Computed values

Calculations on a (10-10)-oriented surface of hexagonal Y3NiZn2Al3 in P-62m (slab thickness = 12.0 Å) with HISS (remark: doubtful: the k-mesh, or the interpolation on it, may be too coarse) yield a density of states N(E) averaged over approximately E_F ± 0.2 eV of 0.481 states/eV per atom.

Calculations on a (101)-oriented surface of tetragonal Mg3Rh2Cu in P4/mmm (slab thickness = 11.9 Å) with TASK yield a density of states N(E) averaged over approximately E_F ± 0.2 eV of 0.351 states/eV per atom.

With MS1, we obtain for a (010)-oriented surface of orthorhombic Mo2Si3C5 in Imm2 (slab thickness = 7.6 Å) a density of states N(E) averaged over approximately E_F ± 0.2 eV of 0.282 states/eV per atom.

Calculations on a (100)-oriented surface of tetragonal Y2ZrP3 in I4/mmm (slab thickness = 7.7 Å) with PBEsol yield a density of states N(E) averaged over approximately E_F ± 0.2 eV of 0.350 states/eV per atom.

With r2SCAN, we obtain for a (001)-oriented film of HfTi2VO8 (about 10 Å thick, orientation given in the ordered crystal's axes, with selenium in place of the outermost oxygen) a density of states N(E) averaged over approximately E_F ± 0.2 eV of 0.224 states/eV per atom, a near-E_F spin polarization of 77.59 % and a max. atomic spin moment m_s of 1.633 μB.

Calculations on a (11-20)-oriented surface of trigonal TaTi2C3 in P-3m1 (slab thickness = 9.2 Å) with PBEsol yield a density of states N(E) averaged over approximately E_F ± 0.2 eV of 0.421 states/eV per atom.

With PBEsol, we obtain for a (010)-oriented surface of monoclinic Ca2FeMoO6 in P2_1/c (slab thickness = 8.3 Å) a density of states N(E) averaged over approximately E_F ± 0.2 eV of 0.267 states/eV per atom, a near-E_F spin polarization of -94.30 % and a max. atomic spin moment m_s of 3.313 μB.

With MS-B86bl, we obtain for a (001)-oriented surface of cubic Pd4Al in P2_13 (slab thickness = 9.9 Å) a density of states N(E) averaged over approximately E_F ± 0.2 eV of 0.579 states/eV per atom.

With HSE06, we obtain for rhombohedral MgScS2 in R-3m a density of states N(E) averaged over approximately E_F ± 0.2 eV of 0.338 states/eV per atom and a mean carrier speed at the Fermi energy of 5.709 10⁵ m/s.

Calculations on a (010)-oriented surface of monoclinic Au6Ag2In in C2/m (slab thickness = 6.3 Å) with PBEsol yield a density of states N(E) averaged over approximately E_F ± 0.2 eV of 0.331 states/eV per atom.

With PBEsol, we obtain for a (001)-oriented surface of tetragonal Pb8Te in I4/mmm (slab thickness = 10.0 Å) a density of states N(E) averaged over approximately E_F ± 0.2 eV of 0.520 states/eV per atom.

Calculations on tetragonal TiTa4Mn5 in P4/mmm with HISS yield a density of states N(E) averaged over approximately E_F ± 0.2 eV of 0.195 states/eV per atom.

Calculations on a nanosheet of rhombohedral TiCr3Te8 in R-3m (number of layers: 1) with TM yield a density of states N(E) averaged over approximately E_F ± 0.2 eV of 0.401 states/eV per atom, a near-E_F spin polarization of 46.69 % and a max. atomic spin moment m_s of 2.818 μB.

Calculations on a (100)-oriented surface of orthorhombic Ni2AuZn in Pmmn (slab thickness = 4.2 Å) with HSE06 yield a density of states N(E) averaged over approximately E_F ± 0.2 eV of 0.611 states/eV per atom.

With AM05, we obtain for a (001)-oriented surface of orthorhombic Au6Ag5In in Immm (slab thickness = 12.2 Å) (remark: doubtful) a density of states N(E) averaged over approximately E_F ± 0.2 eV of 0.320 states/eV per atom.

With PBEsol, we obtain for a (010)-oriented surface of monoclinic Ba6PtAs2 in C2/m (slab thickness = 9.2 Å) a density of states N(E) averaged over approximately E_F ± 0.2 eV of 0.722 states/eV per atom.

Calculations on hexagonal Mg3Pd in P6_3/mmc with SCAN+rVV10 yield a density of states N(E) averaged over approximately E_F ± 0.2 eV of 0.433 states/eV per atom.

Calculations on the (110) surface of TiNbVIr in F-43m (13.1 Å film) with HSE06 yield a density of states N(E) averaged over approximately E_F ± 0.2 eV of 0.616 states/eV per atom.

Calculations on the (10-10) surface of YScSe2 in P-3m1 (9.9 Å film) with MS-PBEl (remark: doubtful) yield a density of states N(E) averaged over approximately E_F ± 0.2 eV of 0.655 states/eV per atom.

Calculations on the (001) surface of SrCa4Au2 in P21/m (8.1 Å film) with HSE06 yield a density of states N(E) averaged over approximately E_F ± 0.2 eV of 0.522 states/eV per atom.

With r2SCAN, we obtain for a (100)-oriented film of CaPd2InGa (about 9 Å thick, orientation given in the ordered crystal's axes, with silicon in place of the outermost gallium) a density of states N(E) averaged over approximately E_F ± 0.2 eV of 0.501 states/eV per atom.

With HSE12s, we obtain for the (001) surface of PoSe3 in Im-3m (14.7 Å film) a density of states N(E) averaged over approximately E_F ± 0.2 eV of 0.488 states/eV per atom.

Calculations on a (11-20)-oriented surface of hexagonal Rh2Sn3 in P6_3/mmc (slab thickness = 4.2 Å) with r2SCAN yield a density of states N(E) averaged over approximately E_F ± 0.2 eV of 0.819 states/eV per atom.

Calculations on a (100)-oriented film of MgZrSb (about 11 Å thick, orientation given in the ordered crystal's axes, with cadmium in place of the outermost magnesium) with HSEsol yield a density of states N(E) averaged over approximately E_F ± 0.2 eV of 0.329 states/eV per atom.